Simulation summary

| Formula | Space group | Method | Volume [Å³ per atom] |
|---|---|---|---|
| EuC2 | C2/c | PBEsol | 15.6 |
| ordered YIn0.5Ga0.5 | No. 123 | PBEsol | 23.7 |
| Pb3Zn4Te7 | No. 8 | PBEsol | 34.0 |
| wurtzite Si0.5Ge0.5 | - | MACE-MPA-0 (machine-learned potential) | 21.9 |